DFT results

Ti3SiC2 in P63/mmc, Cr migration by the vacancy mechanism, on Si's site, paired with a vacancy of Si by DFT-r2SCAN (remark: this method missed its lab check) → activation energy of diffusion at a fixed vacancy concentration 0.83 eV
orthorhombic iridium monosilicide (IrSi) in Pnma, vacancy-mediated Ge diffusion, replacing silicon, paired with a silicon vacancy, b the shortest and c the longest axis by DFT-r2SCAN (remark: this method missed its lab check) → activation energy of diffusion at a fixed vacancy concentration 1.23 eV